Computed values

compound & system & theory & remark & ⟨Mg–X⟩ bond length [Å] & shortest bond distance involving magnesium [Å] & effective coordination number of Mg & max. Mg displacement from ideal site [Å] & ⟨Li–X⟩ bond length [Å] & shortest bond distance involving lithium [Å] \\
\hline
(Nb, Li)-codoped rock-salt MgO (2 Nb and 6 Li replacing Mg, 16 formula units) & lowest arrangement found, stress-free, space group Fmmm & r2SCAN+rVV10 & not checked against measurements & 2.082 & 2.012 & 5.9 & 0.10 & 2.100 & 1.997 \\